{"compound": "Al5N3As2", "space_group": "C2", "method": "PBEsol", "electron effective mass [m0]": 0.28}